DFT results

RuNi2V5 in P-4m2 was studied in DFT (r2SCAN), where its E_f equals -0.23 eV atom⁻¹.
SnBa2 in Pnma was studied in r2SCAN+rVV10, where its E_f equals -0.79 eV atom⁻¹.
Within r2SCAN+rVV10, BiAg6O8 in Fm-3m is found to have an E_f of -0.33 eV atom⁻¹.
Within DFT (r2SCAN), Al5GaO9 in P3c1 is found to have an E_f of -3.10 eV atom⁻¹.